With r²SCAN+rVV10, we obtain for a neutral Bi vacancy defect (VBi) in rock-salt BiY (Bi-rich) a unrelaxed formation energy of 3.39 eV. Calculations on a neutral Rh vacancy defect (VRh) in L21 MnRh₂Ge (Rh-rich) with r²SCAN yield a unrelaxed formation energy of 1.21 eV and a change of net moment of -2.7 μB.